Computed values

| Compound | Case | Functional | Mean Bader charge of the Hf bonded to it (before the kick) [e] | Mean Bader charge of the O bonded to it (before the kick) [e] | Mean Bader charge of the S bonded to it (before the kick) [e] |
|---|---|---|---|---|---|
| reconstruction of clean monoclinic HfO2(001) in which S was then put in place of O at 8.5 per nm² | recoil ejection of HfS from the surface, HfS (bridging ligands included) kicked normal to and out of the surface, 2 Hf-O, 3 Hf-S and 1 S-Hf bonds to the surface, Hf lying 1.38 Å below the top atom, 1.06 nm² lateral cell, 0 K | r²SCAN | 2.38 | -1.33 | -1.10 |